DFT results

When CHOH(ads) → HCO(ads) + H(ads) on the Mo(111) surface is calculated with rev-vdW-DF2 (remark: this method missed its lab check), the E_TS − E_IS, with the adsorbed reactant as initial state is 0.38 eV. We ran rev-vdW-DF2 on the reaction CO2* → CO* + O* on Al/Ni-terminated NiAl(110) precovered with 8.5 CO per nm² (lateral cell area: 0.94 nm²) (remark: this method missed its lab check on clean surfaces' barriers; the surface itself rearranges) and found that its E_TS − E_IS, with the adsorbed reactant as initial state is 0.97 eV, its reverse E_a relative to isolated adsorbed products is 1.28 eV and its transition-state energy referenced to the vapour-phase reactant is 0.77 eV.